DFT results

monoclinic ordered Ge0.75Si0.25 [Cm] / HSE06 / theoretical largest spacing between adjacent energy levels near the Fermi level 1.041 eV / theoretical occupied-unoccupied gap 1.041 eV
CaCo2Sb2 [I4/mmm], (100) surface, 8.5 Å film / r²SCAN / work function φ 4.27 eV
orthorhombic TiMoSiGe [Pmm2] / r²SCAN / near-Fermi-level density of states (DOS, window half-width ≈ 0.4 eV) 0.569 states/eV per atom
(100) tetragonal SrPt2GaGe surface [P4/nmm], 6.5 Å film / r²SCAN / work function φ 3.66 eV
orthorhombic plutonium(III) bromide [Cmcm], neutral Br_{Pu}, 24-atom cell / PBEsol+U / net spin magnetisation per cell 23.79 μB / highest spin magnetic moment among all atomic sites 4.777 μB
monoclinic WOBr2I2 [C2/m] / vdW-DF-cx / near-Fermi-level density of states (DOS, window half-width ≈ 0.4 eV) 0.274 states/eV per atom / polycrystalline shear modulus in the Voigt-Reuss-Hill approximation 24.88 GPa / VRH-averaged elastic modulus E 61.56 GPa / Hill-averaged Poisson ratio 0.237
chalcopyrite zinc germanium diarsenide, P_{Zn}, 1 in 16 / r²SCAN / cell parameter a 5.696 Å / c lattice constant 11.24 Å / mean distance between the dopant and its 4 nearest neighbours 2.541 Å / relative change in volume per atom 1.164 %
(0001) rhombohedral LaY4 surface [R-3m], 14.4 Å film / r²SCAN / work function φ 3.24 eV
(11-20) trigonal BaMgBiH surface [P3m1], 4.8 Å film / r²SCAN / theoretical smallest valence-to-conduction band gap at the same k-point 1.522 eV
(11-20) rhombohedral InAl3PAs3 surface [R3m], 10.1 Å film / HSE06 / electron affinity χ 4.25 eV
trigonal Ru4Rh [P-3m1] / r²SCAN / cell parameter a 2.704 Å / c lattice constant 21.38 Å
monoclinic Sn3TeSe3 [P2_1/m] / PBEsol / formation energy from the elements -0.31 eV per atom
PtAu15 [P-6m2] / PBEsol / near-Fermi-level density of states (DOS, window half-width ≈ 0.4 eV) 0.326 states/eV per atom
rhombohedral Rh3Co4 [R3m] / MS-B86bl / near-Fermi-level density of states (DOS, window half-width ≈ 0.4 eV) 1.109 states/eV per atom / spin polarisation near the Fermi level -33.49 % / highest spin magnetic moment among all atomic sites 2.049 μB
tetragonal MnFeCo2 [I-4m2], neutral Fe_{Mn}, 32-atom cell, from the pure elements / PBEsol (remark: doubtful) / ΔE_f 0.29 eV
K2CuCoH6, (11-20) film, about 11 Å thick (on the ordered crystal's own axes), with F for the outermost H / HISS / theoretical VBM–CBM gap 2.76 eV